Relaxed structures from a DFT study of Si on C's site at the C core of the Lomer edge dislocation in SiC (F-43m)

They can include metastable forms and reference structures, such as a clean host or a free molecule. Learned potentials proposed many of the starting structures, and made any amorphous part.

The defect in the dipole's cell (C279Si281, charge +1, net moment 1 μB), relaxed in r2SCAN:
560
Lattice="15.3561 -15.482 -1.5404 15.3562 15.482 1.5401 0 0 12.3218" pbc="T T T"
Si 15.326 -13.814 0
C 16.972 -12.723 0
C 13.929 -12.64 0
Si 15.749 -9.393 0
Si 18.824 -9.448 -0.001
Si 12.74 -9.31 0
Si 9.728 -9.197 0
C 20.425 -8.363 -0.002
C 14.277 -8.261 0
C 17.312 -8.306 -0.001
C 8.185 -8.192 0
C 11.27 -8.203 0
Si 6.648 -5.159 0
Si 9.724 -5.159 0
Si 12.731 -5.069 0
Si 15.723 -4.99 -0.001
Si 18.802 -4.959 -0.003
Si 21.927 -4.924 -0.02
Si 25.112 -4.901 0
C 8.186 -4.176 0
C 5.178 -4.058 0
C 11.194 -4.057 0
C 14.159 -3.905 0
C 17.204 -3.862 0
C 20.314 -3.803 -0.002
C 26.783 -3.847 -0.033
C 23.477 -3.749 -0.026
Si 7.039 -1.039 0
Si 9.337 -1.039 0
Si 4.182 -0.676 0
Si 12.195 -0.677 0
Si 1.138 -0.58 -0.001
Si 15.244 -0.583 0
Si 18.344 -0.516 -0.001
Si 28.761 -0.509 -0.007
Si 21.531 -0.369 -0.003
C 15.078 -14.9 1.541
Si 14.084 -11.551 1.543
Si 17.126 -11.63 1.541
C 18.758 -10.564 1.54
C 15.668 -10.485 1.541
C 12.682 -10.366 1.541
Si 8.185 -7.178 1.54
Si 11.271 -7.181 1.54
Si 14.285 -7.193 1.54
Si 17.318 -7.196 1.54
Si 20.422 -7.219 1.54
Si 23.535 -7.221 1.54
C 6.639 -6.174 1.54
C 9.732 -6.174 1.54
C 12.776 -6.116 1.54
C 15.784 -6.082 1.54
C 18.857 -6.082 1.54
C 21.97 -6.055 1.54
Si 8.187 -3.173 1.54
Si 5.255 -3.016 1.54
Si 11.121 -3.015 1.54
Si 14.03 -2.821 1.54
Si 17.068 -2.761 1.54
Si 27.013 -2.799 1.539
Si 20.175 -2.68 1.54
Si 23.251 -2.669 1.54
C 6.773 -2.047 1.54
C 9.602 -2.047 1.54
C 3.937 -1.756 1.54
C 12.44 -1.757 1.54
C 15.451 -1.669 1.54
C 18.522 -1.613 1.54
C 28.588 -1.607 1.54
C 21.657 -1.5 1.54
Si 25.203 -1.513 1.54
Si 6.237 1.434 1.54
Si 10.14 1.433 1.54
Si 3.053 1.599 1.54
Si 13.326 1.596 1.54
Si 16.415 1.66 1.54
Si 19.437 1.757 1.54
Si 27.673 1.791 1.54
Si 22.257 2.098 1.541
Si 24.837 2.128 1.541
C 8.186 2.405 1.54
C 4.78 2.654 1.54
C 11.595 2.652 1.54
C 14.763 2.754 1.54
C 17.817 2.826 1.54
C 20.702 3.047 1.54
C 26.395 3.064 1.54
C 23.538 3.341 1.54
Si 6.618 5.937 1.54
Si 9.752 5.937 1.54
Si 12.905 6.032 1.54
Si 15.986 6.078 1.54
Si 18.992 6.163 1.54
Si 21.997 6.284 1.54
C 8.184 7.103 1.539
C 11.299 7.121 1.539
C 14.422 7.168 1.539
C 17.455 7.215 1.54
C 20.457 7.278 1.54
Si 18.998 10.411 1.54
Si 12.935 10.493 1.521
Si 16.008 10.487 1.539
C 14.525 11.615 1.539
C 17.57 11.576 1.54
Si 15.325 -13.813 3.083
C 16.972 -12.723 3.081
C 13.933 -12.633 3.089
Si 15.749 -9.393 3.082
Si 18.824 -9.448 3.081
Si 12.74 -9.309 3.082
Si 9.728 -9.195 3.082
C 20.425 -8.363 3.082
C 14.278 -8.26 3.081
C 17.312 -8.305 3.081
C 8.185 -8.191 3.081
C 11.271 -8.202 3.081
Si 6.648 -5.159 3.08
Si 9.724 -5.158 3.08
Si 12.731 -5.069 3.08
Si 15.723 -4.989 3.081
Si 18.802 -4.959 3.083
Si 21.927 -4.924 3.1
Si 25.112 -4.9 3.08
C 8.186 -4.175 3.081
C 5.178 -4.057 3.081
C 11.194 -4.057 3.08
C 14.159 -3.905 3.08
C 17.204 -3.862 3.081
C 20.314 -3.803 3.083
C 26.782 -3.846 3.112
C 23.478 -3.748 3.106
Si 7.038 -1.039 3.081
Si 9.337 -1.039 3.081
Si 4.182 -0.676 3.081
Si 12.195 -0.677 3.081
Si 1.138 -0.58 3.081
Si 15.244 -0.583 3.081
Si 18.344 -0.516 3.082
Si 28.761 -0.509 3.087
Si 21.531 -0.368 3.084
C 5.898 0.377 3.081
C 10.478 0.376 3.081
C 2.803 0.517 3.081
C 13.575 0.514 3.081
C 16.662 0.575 3.081
C 19.761 0.671 3.081
C 27.381 0.726 3.112
C 22.743 1.063 3.084
C 24.351 1.13 3.106
Si 8.187 3.572 3.081
Si 4.907 3.758 3.081
Si 11.468 3.757 3.081
Si 14.608 3.846 3.081
Si 17.657 3.915 3.081
Si 20.606 4.104 3.081
Si 26.484 4.12 3.083
Si 23.538 4.308 3.083
C 6.594 4.778 3.081
C 9.778 4.778 3.081
C 12.972 4.916 3.081
C 16.069 4.987 3.081
C 19.053 5.107 3.081
C 22.007 5.278 3.081
C 25.074 5.278 3.082
Si 11.298 8.266 3.08
Si 14.414 8.276 3.08
Si 17.446 8.283 3.081
Si 20.456 8.299 3.081
C 9.738 9.435 3.08
C 12.872 9.39 3.08
C 15.946 9.395 3.08
C 18.952 9.365 3.08
Si 14.68 12.719 3.08
Si 17.706 12.66 3.08
C 16.289 13.815 3.08
Si 25.634 -0.186 3.268
C 15.069 -14.902 4.62
Si 17.126 -11.63 4.622
Si 14.085 -11.548 4.626
C 18.758 -10.564 4.622
C 15.67 -10.482 4.623
C 12.683 -10.363 4.624
Si 8.185 -7.176 4.621
Si 11.272 -7.179 4.621
Si 14.286 -7.191 4.621
Si 17.32 -7.195 4.622
Si 20.423 -7.221 4.627
Si 23.537 -7.221 4.624
C 6.638 -6.173 4.621
C 9.733 -6.173 4.621
C 12.777 -6.115 4.621
C 15.786 -6.081 4.621
C 18.86 -6.082 4.623
C 21.97 -6.062 4.633
Si 8.186 -3.173 4.621
Si 5.25 -3.015 4.621
Si 11.123 -3.015 4.621
Si 14.037 -2.821 4.621
Si 17.089 -2.76 4.621
Si 20.241 -2.675 4.62
Si 26.852 -2.676 4.624
Si 23.514 -2.549 4.62
C 6.771 -2.048 4.621
C 9.602 -2.048 4.621
C 3.93 -1.757 4.621
C 12.444 -1.758 4.621
C 15.462 -1.67 4.621
C 18.555 -1.613 4.62
C 28.536 -1.609 4.62
C 21.763 -1.483 4.62
Si 6.236 1.434 4.621
Si 10.14 1.433 4.621
Si 3.052 1.599 4.622
Si 13.326 1.596 4.621
Si 16.415 1.66 4.621
Si 19.435 1.758 4.622
Si 27.684 1.798 4.645
Si 22.251 2.099 4.625
C 8.186 2.405 4.621
C 4.78 2.654 4.621
C 11.595 2.652 4.621
C 14.763 2.754 4.621
C 17.816 2.826 4.621
C 20.699 3.049 4.622
C 26.397 3.068 4.629
C 23.527 3.351 4.632
Si 6.618 5.937 4.622
Si 9.752 5.937 4.621
Si 12.905 6.032 4.621
Si 15.986 6.078 4.621
Si 18.992 6.163 4.621
Si 21.997 6.284 4.622
C 8.184 7.103 4.622
C 11.299 7.121 4.621
C 14.421 7.168 4.622
C 17.455 7.215 4.621
C 20.456 7.279 4.621
Si 18.998 10.411 4.621
Si 12.934 10.494 4.639
Si 16.008 10.487 4.622
C 14.525 11.616 4.622
C 17.57 11.576 4.621
C 25.336 -1.475 4.659
Si 24.831 2.149 4.654
Si 15.319 -13.816 6.161
C 16.968 -12.725 6.161
C 13.922 -12.643 6.161
Si 15.752 -9.39 6.162
Si 18.825 -9.448 6.163
Si 12.742 -9.305 6.161
Si 9.728 -9.19 6.161
C 20.426 -8.364 6.165
C 14.28 -8.258 6.161
C 17.314 -8.304 6.162
C 8.184 -8.187 6.162
C 11.272 -8.199 6.161
Si 6.647 -5.158 6.161
Si 9.724 -5.158 6.161
Si 12.734 -5.068 6.161
Si 15.729 -4.988 6.161
Si 18.815 -4.953 6.161
Si 21.958 -4.891 6.162
Si 25.121 -4.887 6.16
C 8.186 -4.175 6.161
C 5.176 -4.057 6.161
C 11.196 -4.057 6.161
C 14.164 -3.905 6.161
C 17.214 -3.86 6.161
C 20.336 -3.795 6.161
C 26.751 -3.797 6.162
C 23.541 -3.696 6.161
Si 7.037 -1.039 6.161
Si 9.336 -1.039 6.161
Si 4.178 -0.677 6.161
Si 12.197 -0.678 6.161
Si 1.128 -0.582 6.161
Si 15.249 -0.584 6.161
Si 18.352 -0.517 6.161
Si 28.741 -0.512 6.163
Si 21.545 -0.366 6.162
Si 25.552 -0.35 6.189
C 5.896 0.376 6.161
C 10.478 0.375 6.161
C 2.798 0.515 6.161
C 13.577 0.513 6.161
C 16.666 0.574 6.161
C 19.764 0.671 6.161
C 27.336 0.686 6.166
C 22.735 1.066 6.161
C 24.357 1.074 6.162
Si 8.187 3.572 6.161
Si 4.907 3.758 6.162
Si 11.468 3.756 6.161
Si 14.609 3.846 6.161
Si 17.657 3.915 6.162
Si 20.605 4.106 6.163
Si 26.484 4.124 6.168
Si 23.536 4.314 6.17
C 6.595 4.778 6.162
C 9.778 4.777 6.161
C 12.972 4.916 6.162
C 16.069 4.987 6.162
C 19.052 5.108 6.162
C 22.004 5.282 6.165
C 25.073 5.282 6.164
Si 11.298 8.266 6.164
Si 14.415 8.273 6.167
Si 17.445 8.284 6.162
Si 20.455 8.301 6.161
C 9.738 9.437 6.163
C 12.876 9.382 6.173
C 15.945 9.395 6.162
C 18.951 9.366 6.161
Si 14.643 12.72 6.161
Si 17.693 12.661 6.161
C 16.269 13.814 6.16
C 15.069 -14.902 7.701
Si 17.125 -11.631 7.7
Si 14.085 -11.548 7.696
C 18.757 -10.566 7.701
C 15.67 -10.483 7.699
C 12.683 -10.363 7.699
Si 8.185 -7.175 7.702
Si 11.273 -7.178 7.702
Si 14.288 -7.19 7.702
Si 17.324 -7.193 7.701
Si 20.43 -7.212 7.701
Si 23.542 -7.216 7.701
C 6.637 -6.173 7.702
C 9.733 -6.173 7.702
C 12.778 -6.114 7.702
C 15.788 -6.08 7.701
C 18.866 -6.078 7.701
C 21.986 -6.043 7.701
Si 8.186 -3.173 7.701
Si 5.249 -3.015 7.702
Si 11.123 -3.015 7.701
Si 14.039 -2.821 7.701
Si 17.094 -2.76 7.701
Si 20.251 -2.671 7.701
Si 26.839 -2.674 7.701
Si 23.535 -2.544 7.701
C 6.77 -2.048 7.701
C 9.602 -2.048 7.701
C 3.928 -1.758 7.701
C 12.445 -1.758 7.701
C 15.464 -1.671 7.701
C 18.559 -1.613 7.701
C 28.529 -1.61 7.701
C 21.771 -1.481 7.701
C 25.318 -1.481 7.701
Si 6.235 1.433 7.701
Si 10.141 1.432 7.701
Si 3.049 1.597 7.701
Si 13.328 1.595 7.701
Si 16.417 1.659 7.701
Si 19.437 1.756 7.701
Si 27.661 1.773 7.701
Si 22.253 2.096 7.702
Si 24.835 2.111 7.701
C 8.186 2.405 7.701
C 4.778 2.653 7.701
C 11.596 2.651 7.701
C 14.764 2.753 7.701
C 17.818 2.826 7.701
C 20.701 3.049 7.702
C 26.391 3.059 7.701
C 23.541 3.334 7.702
Si 6.619 5.937 7.702
Si 9.752 5.937 7.702
Si 12.905 6.031 7.702
Si 15.986 6.078 7.703
Si 18.991 6.165 7.702
Si 21.994 6.29 7.702
C 8.186 7.102 7.703
C 11.298 7.121 7.703
C 14.422 7.166 7.705
C 17.453 7.215 7.702
C 20.453 7.282 7.702
Si 18.995 10.412 7.701
Si 12.916 10.522 7.703
Si 16.001 10.49 7.701
C 14.516 11.62 7.701
C 17.565 11.577 7.701
Si 15.325 -13.813 9.239
C 16.972 -12.724 9.241
C 13.933 -12.633 9.233
Si 15.75 -9.393 9.24
Si 18.824 -9.448 9.239
Si 12.741 -9.309 9.24
Si 9.728 -9.195 9.241
C 20.426 -8.364 9.238
C 14.278 -8.26 9.241
C 17.313 -8.306 9.24
C 8.185 -8.191 9.241
C 11.271 -8.202 9.241
Si 6.647 -5.158 9.242
Si 9.724 -5.158 9.242
Si 12.734 -5.068 9.242
Si 15.729 -4.988 9.242
Si 18.815 -4.953 9.241
Si 21.958 -4.891 9.24
Si 25.121 -4.887 9.242
C 8.186 -4.175 9.242
C 5.176 -4.057 9.242
C 11.196 -4.057 9.242
C 14.164 -3.905 9.242
C 17.214 -3.861 9.241
C 20.336 -3.795 9.241
C 26.751 -3.797 9.239
C 23.541 -3.696 9.241
Si 7.037 -1.039 9.241
Si 9.336 -1.039 9.241
Si 4.178 -0.677 9.241
Si 12.197 -0.678 9.241
Si 1.128 -0.582 9.241
Si 15.249 -0.584 9.241
Si 18.352 -0.517 9.241
Si 28.741 -0.512 9.239
Si 21.545 -0.367 9.24
Si 25.552 -0.35 9.213
C 5.896 0.376 9.242
C 10.478 0.375 9.242
C 2.798 0.515 9.242
C 13.577 0.513 9.241
C 16.666 0.574 9.241
C 19.765 0.67 9.242
C 27.336 0.686 9.237
C 22.735 1.066 9.243
C 24.357 1.073 9.241
Si 8.187 3.571 9.241
Si 4.906 3.757 9.241
Si 11.468 3.755 9.241
Si 14.609 3.845 9.241
Si 17.658 3.914 9.241
Si 20.605 4.106 9.241
Si 26.484 4.124 9.235
Si 23.536 4.314 9.233
C 6.595 4.776 9.241
C 9.778 4.776 9.241
C 12.972 4.914 9.241
C 16.07 4.985 9.241
C 19.052 5.107 9.241
C 22.004 5.282 9.238
C 25.073 5.281 9.239
Si 11.296 8.27 9.241
Si 14.409 8.28 9.241
Si 17.443 8.285 9.242
Si 20.454 8.301 9.242
C 9.742 9.442 9.241
C 12.866 9.399 9.241
C 15.942 9.397 9.242
C 18.949 9.367 9.242
Si 14.638 12.721 9.241
Si 17.69 12.661 9.242
C 16.266 13.813 9.241
C 25.336 -1.475 10.744
Si 24.832 2.149 10.748
C 15.078 -14.9 10.781
Si 14.084 -11.551 10.779
Si 17.126 -11.631 10.781
C 18.759 -10.564 10.781
C 15.669 -10.485 10.781
C 12.683 -10.366 10.781
Si 8.185 -7.177 10.782
Si 11.272 -7.181 10.782
Si 14.286 -7.192 10.781
Si 17.32 -7.196 10.78
Si 20.422 -7.221 10.775
Si 23.537 -7.222 10.778
C 6.638 -6.174 10.782
C 9.733 -6.174 10.782
C 12.777 -6.116 10.782
C 15.785 -6.082 10.781
C 18.86 -6.082 10.779
C 21.97 -6.062 10.769
Si 8.186 -3.173 10.782
Si 5.25 -3.015 10.782
Si 11.123 -3.015 10.782
Si 14.037 -2.821 10.782
Si 17.089 -2.76 10.782
Si 20.241 -2.675 10.782
Si 26.852 -2.676 10.777
Si 23.514 -2.549 10.782
C 6.771 -2.047 10.782
C 9.602 -2.048 10.782
C 3.93 -1.757 10.782
C 12.444 -1.758 10.782
C 15.462 -1.67 10.782
C 18.555 -1.613 10.782
C 28.536 -1.609 10.782
C 21.763 -1.483 10.782
Si 6.236 1.434 10.781
Si 10.14 1.432 10.782
Si 3.052 1.598 10.781
Si 13.327 1.595 10.781
Si 16.416 1.66 10.781
Si 19.435 1.757 10.781
Si 27.684 1.798 10.756
Si 22.252 2.098 10.778
C 8.186 2.405 10.782
C 4.78 2.653 10.781
C 11.596 2.652 10.782
C 14.764 2.753 10.782
C 17.817 2.826 10.782
C 20.699 3.049 10.781
C 26.397 3.067 10.774
C 23.528 3.35 10.772
Si 6.619 5.937 10.78
Si 9.752 5.936 10.78
Si 12.905 6.031 10.78
Si 15.987 6.077 10.78
Si 18.992 6.163 10.781
Si 21.997 6.285 10.781
C 8.186 7.102 10.78
C 11.298 7.12 10.78
C 14.422 7.165 10.778
C 17.454 7.215 10.781
C 20.456 7.279 10.782
Si 18.995 10.412 10.782
Si 12.916 10.522 10.779
Si 16.001 10.49 10.781
C 14.516 11.619 10.782
C 17.565 11.577 10.782
Si 25.635 -0.186 12.132
C 5.898 0.377 12.322
C 10.478 0.376 12.322
C 2.803 0.517 12.322
C 13.575 0.514 12.322
C 16.662 0.575 12.322
C 19.761 0.67 12.321
C 27.381 0.726 12.29
C 22.744 1.062 12.32
C 24.35 1.127 12.298
Si 8.187 3.572 12.322
Si 4.907 3.758 12.321
Si 11.468 3.756 12.322
Si 14.609 3.846 12.322
Si 17.658 3.915 12.322
Si 20.606 4.104 12.322
Si 26.484 4.12 12.319
Si 23.539 4.308 12.32
C 6.595 4.778 12.321
C 9.778 4.777 12.321
C 12.972 4.916 12.321
C 16.069 4.987 12.321
C 19.053 5.107 12.322
C 22.007 5.278 12.321
C 25.074 5.277 12.321
Si 11.298 8.265 12.319
Si 14.415 8.272 12.316
Si 17.446 8.283 12.321
Si 20.456 8.299 12.322
C 9.738 9.437 12.319
C 12.876 9.381 12.309
C 15.945 9.394 12.32
C 18.952 9.365 12.322
Si 14.644 12.72 12.322
Si 17.693 12.661 12.322
C 16.269 13.814 12.322
